DFT results

formula & space group & system & functional & V/N [Å³/atom] \\
\hline
In$_2$CuLiSe$_4$ & I$\bar{4}$, No. 82 & ε$_{biax}$ = -1.2% in the (001) plane & PBE & 25.9 \\